Computed values

| formula | space group | system | measured | method | result |
|---|---|---|---|---|---|
| ZnHfN2 | P3m1 | neutral N vacancy, N-rich | - | DFT (r2SCAN) | energy of formation 3.5 eV |
| Mg4TiN4 | Cmcm | - | - | hybrid DFT (HSE06) | theoretical VBM–CBM gap 3.1 eV |
| Al3Mn4Ti2 | No. 139 | - | - | DFT (r2SCAN) | G-modulus 53 GPa; Young's modulus E 131 GPa |
| ZrSi | Fm-3m | - | ZrSi (phase not stated): density = 5.65 g/cm³ (X-ray density) | DFT (r2SCAN) | theoretical density 5.03 g/cm^3; cohesive energy E_c 5.92 eV/atom; D(E_F) 0.197 per eV per atom |
| As14CdCs4 | No. 14 | - | - | hybrid DFT (HSE06) | theoretical minimum direct band gap 2.38 eV |
| C2Lu3Tl | No. 194 | - | - | DFT (r2SCAN) | K_0 76 GPa |
| Ir3Si | No. 140 | - | density = 18.52 g/cm³ (SeTl type) | DFT (r2SCAN) | theoretical density 18.31 g/cm^3; energy above the convex hull of competing phases 29 meV per atom; cohesive energy E_c 6.91 eV/atom; D(E_F) 0.58 per eV per atom |
| AgIr2O24Sr7Ti6 | No. 1 | - | - | hybrid DFT (HSE06) | theoretical VBM–CBM gap 0.8 eV |